amorphous InGaZnO4, O atom (bonded to 1 In, 1 Ga and 2 Zn; 3.72 Å from the defect) at interstitial H (charge -1; as a hydroxyl; nearest metals Zn at 2.3 Å, Ga at 2.4 Å, Zn at 2.6 Å, Ga at 2.7 Å and Zn at 2.7 Å) / HSE06 on r2SCAN geometries (remark: such values missed their lab check; a learned potential made the glass; the structure isn't a minimum in HSE06; it may ionize in a larger cell; metals trap two of the electrons, and in HSE06 such forms are almost never as stable as charge +1; includes a lasting rearrangement of the glass) / oxygen-17 quadrupolar coupling C_Q: 1.95 MHz